Calculated properties

At the LAK on r2SCAN geometries level, a Zn atom (bonded to 4 O; 2.61 Å from the defect) at interstitial H (charge +1; as a hydroxyl; nearest metals Zn at 2.6 Å, Zn at 2.6 Å, Zn at 2.7 Å, In at 2.9 Å and Ga at 3.1 Å) in amorphous InGaZnO4 (cooled at 270 K/ps) (remark: such values missed their lab check; a learned potential made the glass) shows a quadrupole coupling C_Q of ⁶⁷Zn of 35.9 MHz.
According to r²SCAN, a Zn atom (bonded to 4 O; 3.39 Å from the defect) at an O vacancy holding one H (charge -1; as H on metal; the missing O was bonded to 3 Ga; nearest metals Ga at 1.8 Å, Ga at 1.9 Å, Ga at 2.3 Å, Zn at 3.1 Å and Zn at 3.2 Å) in amorphous Ga-Zn-O with Ga:Zn = 1:1 (remark: such values missed their lab check; a learned potential made the glass; metals trap two of the electrons, and in HSE06 such forms are almost never as stable as charge +1) has a quadrupole coupling C_Q of ⁶⁷Zn of 10.4 MHz and a field-gradient asymmetry η of 0.84.